Sr<sub>10</sub>Mg<sub>5</sub>WMo<sub>4</sub>O<sub>30</sub> (space group P-1)
functional: r²SCAN
shortest Mo–O bond length: 1.91 Å
shortest W–O bond length: 1.92 Å
shortest Mg–O bond length: 2.05 Å
shortest Sr–O bond length: 2.61 Å